Computed values

* HgBeTe₂ (I4̄2d), temperature: 900, carriers: electrons, doping: 19: r2SCAN meta-GGA Fröhlich scattering fraction for electrons in the impurity-free crystal at 900 K 88 %, intrinsic electron–polar-phonon scattering rate at 900 K 205.5 per ps, n-type electrical conductivity from AMSET at a carrier density of 10¹⁹ cm⁻³ and T = 900 K 28 S/cm, CBM deformation potential E_def 3.8 eV, ε∞ (AMSET input) 9.5, static relative permittivity supplied to AMSET 15.1
* Bi₃Mo₂SbO₁₂ (P1): AMSET without the carriers' screening of phonons (r2SCAN's bands fitted to HSE06's, with spin-orbit coupling) Fröhlich scattering fraction for electrons in the impurity-free crystal at 900 K 88 %, AMSET peak σS² along the most favourable axis divided by σS² along the least favourable axis at equal n-type doping and 900 K 39.8, n-type PF_max at 900 K (AMSET, best axis) 4.6 μW/(cm K²), n-type electrical conductivity from AMSET at a carrier density of 10¹⁹ cm⁻³ and T = 900 K 1 S/cm, AMSET-calculated mobility at 900 K for an electron concentration of 10¹⁹ cm⁻³ 1 cm² V⁻¹ s⁻¹
* La₂CdO₄ (Fd3̄m): AMSET without the carriers' screening of phonons (r2SCAN's bands fitted to HSE06's, with spin-orbit coupling) Fröhlich scattering fraction for electrons in the impurity-free crystal at 900 K 99 %, AMSET peak σS² along the most favourable axis divided by σS² along the least favourable axis at equal n-type doping and 900 K 1.0, n-type PF_max at 900 K (AMSET, best axis) 2.3 μW/(cm K²), n-type electrical conductivity from AMSET at a carrier density of 10¹⁹ cm⁻³ and T = 900 K 14 S/cm, AMSET-calculated mobility at 900 K for an electron concentration of 10¹⁹ cm⁻³ 9 cm² V⁻¹ s⁻¹
* BaSrZnP₂ (Cmc2₁): AMSET without the carriers' screening of phonons (r2SCAN's bands fitted to HSE06's, with spin-orbit coupling) Fröhlich scattering fraction for electrons in the impurity-free crystal at 900 K 93 %, AMSET peak σS² along the most favourable axis divided by σS² along the least favourable axis at equal n-type doping and 900 K 16.7, n-type PF_max at 900 K (AMSET, best axis) 18.2 μW/(cm K²), n-type electrical conductivity from AMSET at a carrier density of 10¹⁹ cm⁻³ and T = 900 K 26 S/cm, AMSET-calculated mobility at 900 K for an electron concentration of 10¹⁹ cm⁻³ 16 cm² V⁻¹ s⁻¹
* Cd3ZnSe4 (P-43m): AMSET without the carriers' screening of phonons (r2SCAN's bands fitted to HSE06's, with spin-orbit coupling) Fröhlich scattering fraction for electrons in the impurity-free crystal at 900 K 95 %, AMSET peak σS² along the most favourable axis divided by σS² along the least favourable axis at equal n-type doping and 900 K 1.0, n-type PF_max at 900 K (AMSET, best axis) 4.6 μW/(cm K²), n-type electrical conductivity from AMSET at a carrier density of 10¹⁹ cm⁻³ and T = 900 K 128 S/cm, AMSET-calculated mobility at 900 K for an electron concentration of 10¹⁹ cm⁻³ 80 cm² V⁻¹ s⁻¹
* BaIn₄Se₇ (Pmn2₁): AMSET without the carriers' screening of phonons (r2SCAN's bands fitted to HSE06's, with spin-orbit coupling) Fröhlich scattering fraction for electrons in the impurity-free crystal at 900 K 96 %, AMSET peak σS² along the most favourable axis divided by σS² along the least favourable axis at equal n-type doping and 900 K 3.0, n-type PF_max at 900 K (AMSET, best axis) 4.8 μW/(cm K²), n-type electrical conductivity from AMSET at a carrier density of 10¹⁹ cm⁻³ and T = 900 K 33 S/cm, AMSET-calculated mobility at 900 K for an electron concentration of 10¹⁹ cm⁻³ 20 cm² V⁻¹ s⁻¹
* NaMg₄P₃ (R3̄m): AMSET without the carriers' screening of phonons (r2SCAN's bands fitted to HSE06's, with spin-orbit coupling) Fröhlich scattering fraction for electrons in the impurity-free crystal at 900 K 92 %, AMSET peak σS² along the most favourable axis divided by σS² along the least favourable axis at equal n-type doping and 900 K 53.0, n-type PF_max at 900 K (AMSET, best axis) 22.5 μW/(cm K²), n-type electrical conductivity from AMSET at a carrier density of 10¹⁹ cm⁻³ and T = 900 K 17 S/cm, AMSET-calculated mobility at 900 K for an electron concentration of 10¹⁹ cm⁻³ 10 cm² V⁻¹ s⁻¹
* CaFe2O4-type BaLa₂O₄: AMSET without the carriers' screening of phonons (r2SCAN's bands fitted to HSE06's, with spin-orbit coupling) Fröhlich scattering fraction for electrons in the impurity-free crystal at 900 K 99 %, AMSET peak σS² along the most favourable axis divided by σS² along the least favourable axis at equal n-type doping and 900 K 3.8, n-type PF_max at 900 K (AMSET, best axis) 2.9 μW/(cm K²), n-type electrical conductivity from AMSET at a carrier density of 10¹⁹ cm⁻³ and T = 900 K 4 S/cm, AMSET-calculated mobility at 900 K for an electron concentration of 10¹⁹ cm⁻³ 2 cm² V⁻¹ s⁻¹
* Cd₅OS₄ (I4̄m2): AMSET without the carriers' screening of phonons (r2SCAN's bands fitted to HSE06's, with spin-orbit coupling) Fröhlich scattering fraction for electrons in the impurity-free crystal at 900 K 94 %, AMSET peak σS² along the most favourable axis divided by σS² along the least favourable axis at equal n-type doping and 900 K 1.1, n-type PF_max at 900 K (AMSET, best axis) 3.5 μW/(cm K²), n-type electrical conductivity from AMSET at a carrier density of 10¹⁹ cm⁻³ and T = 900 K 61 S/cm, AMSET-calculated mobility at 900 K for an electron concentration of 10¹⁹ cm⁻³ 38 cm² V⁻¹ s⁻¹
* ordered SrSe₀.₂₅S₀.₇₅ (C2/m): AMSET without the carriers' screening of phonons (r2SCAN's bands fitted to HSE06's, with spin-orbit coupling) Fröhlich scattering fraction for electrons in the impurity-free crystal at 900 K 98 %, AMSET peak σS² along the most favourable axis divided by σS² along the least favourable axis at equal n-type doping and 900 K 1.5, n-type PF_max at 900 K (AMSET, best axis) 11.1 μW/(cm K²), n-type electrical conductivity from AMSET at a carrier density of 10¹⁹ cm⁻³ and T = 900 K 13 S/cm, AMSET-calculated mobility at 900 K for an electron concentration of 10¹⁹ cm⁻³ 8 cm² V⁻¹ s⁻¹
* zinc telluride (F4̄3m), temperature: 900, bands: hse06, carriers: electrons, doping: 19: AMSET without the carriers' screening of phonons (r2SCAN's bands fitted to HSE06's, with spin-orbit coupling) Fröhlich scattering fraction for electrons in the impurity-free crystal at 900 K 89 %, intrinsic electron–polar-phonon scattering rate at 900 K 72.5 per ps, n-type electrical conductivity from AMSET at a carrier density of 10¹⁹ cm⁻³ and T = 900 K 159 S/cm, Seebeck coefficient calculated with AMSET at 900 K and an electron concentration of 10¹⁹ cm⁻³ -217 μV K⁻¹
* scheelite strontium tungstate: AMSET without the carriers' screening of phonons (r2SCAN's bands fitted to HSE06's, with spin-orbit coupling) Fröhlich scattering fraction for electrons in the impurity-free crystal at 900 K 99 %, AMSET peak σS² along the most favourable axis divided by σS² along the least favourable axis at equal n-type doping and 900 K 3.0, n-type PF_max at 900 K (AMSET, best axis) 1.7 μW/(cm K²), n-type electrical conductivity from AMSET at a carrier density of 10¹⁹ cm⁻³ and T = 900 K 0.00 S/cm, AMSET-calculated mobility at 900 K for an electron concentration of 10¹⁹ cm⁻³ 0.0 cm² V⁻¹ s⁻¹
* ordered InSe₀.₇₅S₀.₂₅ (P6₃mc): AMSET without the carriers' screening of phonons (r2SCAN's bands fitted to HSE06's, with spin-orbit coupling) Fröhlich scattering fraction for electrons in the impurity-free crystal at 900 K 93 %, AMSET peak σS² along the most favourable axis divided by σS² along the least favourable axis at equal n-type doping and 900 K 1.8, n-type PF_max at 900 K (AMSET, best axis) 5.1 μW/(cm K²), n-type electrical conductivity from AMSET at a carrier density of 10¹⁹ cm⁻³ and T = 900 K 93 S/cm, AMSET-calculated mobility at 900 K for an electron concentration of 10¹⁹ cm⁻³ 58 cm² V⁻¹ s⁻¹
* BaSe₂S (P4̄2₁m): AMSET without the carriers' screening of phonons (r2SCAN's bands fitted to HSE06's, with spin-orbit coupling) Fröhlich scattering fraction for electrons in the impurity-free crystal at 900 K 98 %, AMSET peak σS² along the most favourable axis divided by σS² along the least favourable axis at equal n-type doping and 900 K 1.4, n-type PF_max at 900 K (AMSET, best axis) 5.1 μW/(cm K²), n-type electrical conductivity from AMSET at a carrier density of 10¹⁹ cm⁻³ and T = 900 K 7 S/cm, AMSET-calculated mobility at 900 K for an electron concentration of 10¹⁹ cm⁻³ 5 cm² V⁻¹ s⁻¹
* Ruddlesden-Popper Ba2SnO4 (I4/mmm): AMSET without the carriers' screening of phonons (r2SCAN's bands fitted to HSE06's, with spin-orbit coupling) Fröhlich scattering fraction for electrons in the impurity-free crystal at 900 K 98 %, AMSET peak σS² along the most favourable axis divided by σS² along the least favourable axis at equal n-type doping and 900 K 3.4, n-type PF_max at 900 K (AMSET, best axis) 2.4 μW/(cm K²), n-type electrical conductivity from AMSET at a carrier density of 10¹⁹ cm⁻³ and T = 900 K 11 S/cm, AMSET-calculated mobility at 900 K for an electron concentration of 10¹⁹ cm⁻³ 7 cm² V⁻¹ s⁻¹
* AgZn3InS5 (P1): AMSET without the carriers' screening of phonons (r2SCAN's bands fitted to HSE06's, with spin-orbit coupling) Fröhlich scattering fraction for electrons in the impurity-free crystal at 900 K 95 %, AMSET peak σS² along the most favourable axis divided by σS² along the least favourable axis at equal n-type doping and 900 K 1.2, n-type PF_max at 900 K (AMSET, best axis) 4.8 μW/(cm K²), n-type electrical conductivity from AMSET at a carrier density of 10¹⁹ cm⁻³ and T = 900 K 61 S/cm, AMSET-calculated mobility at 900 K for an electron concentration of 10¹⁹ cm⁻³ 38 cm² V⁻¹ s⁻¹
* AgGaSnSe4 (I-4): AMSET without the carriers' screening of phonons (r2SCAN's bands fitted to HSE06's, with spin-orbit coupling) Fröhlich scattering fraction for electrons in the impurity-free crystal at 900 K 94 %, AMSET peak σS² along the most favourable axis divided by σS² along the least favourable axis at equal n-type doping and 900 K 1.7, n-type PF_max at 900 K (AMSET, best axis) 6.3 μW/(cm K²), n-type electrical conductivity from AMSET at a carrier density of 10¹⁹ cm⁻³ and T = 900 K 88 S/cm, AMSET-calculated mobility at 900 K for an electron concentration of 10¹⁹ cm⁻³ 55 cm² V⁻¹ s⁻¹